According to HSE06, a neutral Si vacancy (next to 2 C and 2 Ge) in SnSi7C2Ge6 [Imm2] (32-atom cell, from the pure elements) (remark: doubtful: it includes the strain energy of another functional's geometry) has a defect formation energy of 0.49 eV.
At the PBEsol+D3 level, a neutral Ga self-interstitial in Ga5AlAs5Sb [Pm] (vs. pure elements, 24 atoms/cell) (remark: doubtful: it includes the strain energy of another functional's geometry) shows a defect formation energy of 1.95 eV.
At the HSE06 level, the neutral H interstitial in HfRh2Zn [Fm-3m] (vs. pure elements, 32 atoms/cell) (remark: doubtful: it includes the strain energy of another functional's geometry) shows a defect formation energy of 0.65 eV.
At the HSE06 level, a neutral Ge-on-Cu antisite in CaCoCuGe2 [I-4m2] (25-atom cell, from the pure elements) (remark: doubtful: it includes the strain energy of another functional's geometry) shows a defect formation energy of 0.09 eV.
At the HSE06 level, a neutral P monovacancy in HfCoP [Pnma] (vs. pure elements, 24 atoms/cell) shows a defect formation energy of 4.69 eV.
According to HSE06, a neutral Se monovacancy in Sc3Se [Pnma] (selenium-rich, 32 atoms/cell) (remark: doubtful: it includes the strain energy of another functional's geometry) has a defect formation energy of 4.40 eV.
At the r2SCAN level, a neutral Au monovacancy in Au4Ag4Sn [I4/mmm] (vs. pure elements, 27 atoms/cell) shows a defect formation energy of 0.58 eV.
According to PET-OMat-S (machine-learned potential), a neutral B monovacancy in MnB2 [P6/mmm] (manganese-rich, 24 atoms/cell) has a defect formation energy of -0.03 eV.
At the HSE06 level, a neutral Mg monovacancy (site 3 of 5) in Mg15Si [P-6m2] (silicon-rich, 48 atoms/cell) (remark: doubtful: it includes the strain energy of another functional's geometry) shows a defect formation energy of 0.75 eV.
According to PET-OMAD-S (machine-learned potential), a neutral Sn-on-In antisite in Au2InSn3 [P-6m2] (vs. pure elements, 36 atoms/cell) has a defect formation energy of 0.02 eV.
At the SevenNet-0 (machine-learned potential) level, a neutral Mg-on-Zn antisite (site 4 of 4) in MgCd2Zn4Te7 [R3m] (vs. pure elements, 42 atoms/cell) shows a defect formation energy of -0.86 eV.
According to PBEsol, a neutral Te interstitial in Cd6Se5Te [Pmm2] (24-atom cell, from the pure elements) has a defect formation energy of 1.90 eV.
According to PET-OMat-S (machine-learned potential), a neutral Ge vacancy (site 2 of 9) in Sn7Ge9 [P3m1] (48-atom cell, Ge-rich) has a defect formation energy of 1.51 eV.
At the PBEsol level, a neutral B-on-P antisite (next to 2 B) in Ga3BNP3 [Amm2] (32-atom cell, from the pure elements) shows a defect formation energy of 3.01 eV.
According to HSE06, a neutral Ga-on-Sb antisite (site 1 of 4) in GaAl5Sb6 [Pmm2] (vs. pure elements, 48 atoms/cell) (remark: doubtful: it includes the strain energy of another functional's geometry) has a defect formation energy of 2.68 eV.
At the r2SCAN level, a neutral Al monovacancy (8-fold site) in Rh5NiAl4 [P4/mmm] (vs. pure elements, 40 atoms/cell) shows a defect formation energy of 3.09 eV.
According to BEEF-vdW, a neutral Hf monovacancy in HfGaS [P4/nmm] (vs. pure elements, 24 atoms/cell) (remark: doubtful: it includes the strain energy of another functional's geometry) has a defect formation energy of 3.32 eV.
At the BLYP level, the neutral O interstitial in Pd9AgBi2 [P4/mmm] (vs. pure elements, 24 atoms/cell) (remark: doubtful: it includes the strain energy of another functional's geometry) shows a defect formation energy of 1.59 eV.
According to r2SCAN, a neutral Al-on-Y antisite in YSc2Al3N6 [P-3m1] (vs. pure elements, 48 atoms/cell) has a defect formation energy of 1.05 eV.
According to PBEsol, a neutral Cu monovacancy (next to 3 Al and 8 Cu) in Ru2Cu7Al3 [P3m1] (vs. pure elements, 36 atoms/cell) has a defect formation energy of 0.43 eV.
At the HSE06 level, a neutral O monovacancy (site 2 of 5) in Sc2HfSiO7 [Cm] (vs. pure elements, 44 atoms/cell) shows a defect formation energy of 6.64 eV.
At the LDA level, a neutral Sb vacancy in USbTe [P4/nmm] (24-atom cell, from the pure elements) (remark: doubtful: it includes the strain energy of another functional's geometry) shows a defect formation energy of 1.48 eV.
At the HSE06 level, a neutral N-on-C antisite (next to 6 Ti) in HfTi2C2N [P3m1] (vs. pure elements, 54 atoms/cell) (remark: doubtful: it includes the strain energy of another functional's geometry) shows a defect formation energy of -1.50 eV.
According to HSE06, a neutral Cd-on-Cl antisite in CsScCdCl6 [P312] (27-atom cell, from the pure elements) has a defect formation energy of 4.35 eV.
According to PET-OMat-S (machine-learned potential), a neutral Cu monovacancy in Pd6AuCu2Sn3 [Pmmm] (vs. pure elements, 24 atoms/cell) has a defect formation energy of 0.39 eV.
At the PBEsol level, a neutral Ge monovacancy (site 6 of 6) in Ge6STe5 [P1] (vs. pure elements, 24 atoms/cell) shows a defect formation energy of 0.47 eV.
According to PET-OMAD-S (machine-learned potential), a neutral Nb vacancy in Ti5NbAl2C4 [P3m1] (48-atom cell, from the pure elements) has a defect formation energy of 4.63 eV.
According to PBEsol, a neutral Mg vacancy (site 2 of 3) in Mg3Cd5S8 [R3m] (48-atom cell, from the pure elements) has a defect formation energy of 5.94 eV.
At the PBEsol level, the neutral He interstitial in Ag3SeF2 [Immm] (vs. pure elements, 30 atoms/cell) shows a defect formation energy of 0.89 eV.
At the r2SCAN level, a neutral Mg-on-Ag antisite (site 4 of 5) in Ba2MgAg7 [P-4m2] (vs. pure elements, 30 atoms/cell) shows a defect formation energy of 0.02 eV.
According to PBEsol, a neutral Ba vacancy in Ba2TiNbO6 [Fm-3m] (40-atom cell, from the pure elements) has a defect formation energy of 3.96 eV.
At the LDA level, a neutral Pb interstitial in Pb8S7Se [Cmmm] (32-atom cell, from the pure elements) (remark: doubtful: it includes the strain energy of another functional's geometry) shows a defect formation energy of 2.61 eV.